Calculated properties

| Crystal | Symmetry | Case | Functional | Remark | Result |
|---|---|---|---|---|---|
| La2Sc2HfZrPt4 | C222 | +2.25% shear strain between [100] and [001] | AM05 | - | electronic DOS in a window of about ±0.2 eV centered on the Fermi energy 0.851 states/eV per atom |
| HfCr3N2 | P4mm | - | r²SCAN | doubtful | electronic DOS in a window of about ±0.2 eV centered on the Fermi energy 0.379 states/eV per atom; degree of spin polarisation around EF -12.38 %; G_Hill 146.3 GPa; Young's modulus E in the Hill approximation 323.8 GPa; elastic stiffness constant C11 340.1 GPa; elastic stiffness constant C12 48.01 GPa |